crystal	case	method	remark	result
gas-phase reaction ZrEt4 + H2O → ZrEt3(OH) + C2H6	-	r2SCAN-D4//PBE0-D3(BJ)	not checked against measurements	reaction enthalpy ΔHr at T = 298 K -196.2 kJ/mol
gas-phase reaction HfCp2Cl2 + Si(OH)(CH3)(OSiH3)2 → Hf(OSi(CH3)(OSiH3)2)CpCl2 + CpH	second reactant: a molecular model of a silanol beside a methyl; surface modeled: a low-k organosilicate	ωB97M-V//ωB97X-D3(BJ)	not checked against measurements	enthalpy change of the reaction at 298 K -25.4 kJ/mol; reaction Gibbs energy ΔrG at 100 °C and 1 bar -20.6 kJ/mol; reaction Gibbs energy ΔrG at 200 °C and 1 bar -18.4 kJ/mol; reaction Gibbs energy ΔrG at 300 °C and 1 bar -15.9 kJ/mol; reaction Gibbs energy ΔrG at 400 °C and 1 bar -13.2 kJ/mol